First-principles data

Formula  Symmetry  System  Functional  Remark  Result
Ag3SnSe4  I-42m  Cd substituting for Ag (site 2 of 2), 1 in 12  N12  -  N(E) within ~0.4 eV of EF 0.485 states/eV per atom
TiTaWRu  P4mm  -  vdW-DF3-opt2  -  N(E) within ~0.4 eV of EF 0.589 states/eV per atom
RhPt4Pd7  P-3m1  -  DFT-PBEsol  -  N(E) within ~0.4 eV of EF 1.643 states/eV per atom
Ca2Ag2Al3  C2/m  Cd dopant on an Ag site, 1 in 12  r2SCAN+SOC  -  N(E) within ~0.4 eV of EF 0.436 states/eV per atom
ordered PtGe0.5Si0.5  Pmc2_1  -  DFT-r2SCAN  -  N(E) within ~0.4 eV of EF 0.244 states/eV per atom
MgIrZn2O6  R3  neutral vacancy on the Ir sublattice, 40-atom cell  DFT-PBEsol  -  N(E) within ~0.4 eV of EF 0.491 states/eV per atom
NiRhF6  R-3  -  DFT-PBEsol  doubtful: the moment doesn't fit the electron count, so bands are partly filled on this k-mesh  N(E) within ~0.4 eV of EF 0.728 states/eV per atom; spin polarisation near the Fermi level -39.69 %; maximum atom-resolved spin moment 1.743 μB
Ni3Sn-type Ti3In  -  -  MVS  -  N(E) within ~0.4 eV of EF 0.985 states/eV per atom
Nb2MoVS8  P-6m2  Se dopant on a S site (site 2 of 4), 1 in 24  r2SCAN+D3(BJ)-ATM  -  N(E) within ~0.4 eV of EF 0.283 states/eV per atom; spin polarisation near the Fermi level -35.16 %; total spin magnetic moment of the cell 7.665 μB; maximum atom-resolved spin moment 1.019 μB
Ba6PtSb2  P31m  -  DFT-r2SCAN  -  N(E) within ~0.4 eV of EF 0.892 states/eV per atom
δ-AuSn  P63/mmc  Na substituting for Sn, 1 in 16  DFT-r2SCAN  -  N(E) within ~0.4 eV of EF 0.326 states/eV per atom
Sc8CAs3S3  R-3m  -  HISS  -  N(E) within ~0.4 eV of EF 0.400 states/eV per atom
β-molybdenum digermanide  I4/mmm  Cd dopant on a Ge site, 5.56% Cd  DFT-PBEsol  -  N(E) within ~0.4 eV of EF 0.331 states/eV per atom
In3GaPSb3  R3m  Te dopant on a P site, 1 in 4  r2SCAN+SOC  -  N(E) within ~0.4 eV of EF 0.134 states/eV per atom
Y2Rh5P2  P4/mmm  neutral vacancy on the Y sublattice (16-fold site), 36-atom cell  DFT-PBEsol  -  N(E) within ~0.4 eV of EF 0.538 states/eV per atom
Ti15VMo8Co8  F-43m  -  HSE12s  -  N(E) within ~0.4 eV of EF 0.455 states/eV per atom